DFT results

Cs2GaH4I [P2_1/m, no. 11] was studied in r2SCAN meta-GGA, where its average volume per atom equals 26.0 Å3/atom.

KCd4Bi3 intermetallic [P4/mmm, no. 123] was studied in r2SCAN meta-GGA, where its crystallographic density Dx equals 7.09 g/cm³, its E_hull (compound itself excluded from the hull) equals 5 meV atom⁻¹, its energy of cohesion equals 1.66 eV per atom and its electronic density of states at the Fermi level N(EF) equals 0.09 per eV per atom.

potassium cobalt oxide (KCo2O4) [P2_1/m, no. 11] (double counting: following, kelvin: 600) was studied in PBEsol+DMFT at 600 K, paramagnetic, where its largest long-lived local moment along one axis in paramagnetic DMFT equals 1.0 Bohr magnetons and its highest DMFT-calculated instantaneous local moment along the quantization axis equals 1.54 Bohr magnetons.

titanium vanadium silicide (Ti2V3Si) [P6_3/mmc, no. 194] (spin-restricted) was studied in r2SCAN meta-GGA, where its G equals 54 GPa and its Young's modulus of elasticity equals 146 GPa.

Within r2SCAN meta-GGA, copper nickel manganese oxide (Cu2NiMn3O8) [R-3m, no. 166] is found to have a computed smallest direct band-gap energy Eg,dir of 0.51 eV.

radium iron oxide (Ra3FeO5) [I422, no. 97] was studied in r2SCAN meta-GGA, where its net magnetic moment μ equals 0.00 μB/atom.

aluminum chromium oxide (AlCrO2) [R-3m, no. 166] was studied in r2SCAN meta-GGA, where its average volume per atom equals 10.4 Å3/atom.

In the lab, Nb2C (hexagonal, P63/mmc) shows a cohesive energy of 8.1 eV per atom (atomization energy from thermochemical data at 298 K). In the lab, Nb2C (phase not stated) shows a density of 7.8 g/cm³. Within r2SCAN meta-GGA, alpha-Nb2C [Pnma, no. 62] is found to have a crystallographic density Dx of 7.78 g/cm³, an E_hull (compound itself excluded from the hull) of -78 meV atom⁻¹, an energy of cohesion of 7.42 eV per atom and an electronic density of states at the Fermi level N(EF) of 0.20 per eV per atom.